First-principles data

surface reaction N2H4(ads) → 2 NH2(ads) on Ru(0001) with CH2CHCH2 preadsorbed at a coverage of 2.9 nm⁻², 1.02 nm² cell
functional: rev-vdW-DF2
stretched N–N distance of the dissociating bond in the transition state: 1.81 Å
abs(ν_imag) at the TS, rigid slab: 451 cm⁻¹
net Bader charge of the adsorbate at the transition state: -0.11 e
ΔZPE‡ (forward): -0.08 eV

elementary step N2H4* → 2 NH2* over Rh(211) in the presence of 1.7 coadsorbed acac ligands per nm², 1.78 nm² cell, acac: acetylacetonate
functional: rev-vdW-DF2
stretched N–N distance of the dissociating bond in the transition state: 1.92 Å
abs(ν_imag) at the TS, rigid slab: 321 cm⁻¹
net Bader charge of the adsorbate at the transition state: -0.02 e
ΔZPE‡ (forward): -0.14 eV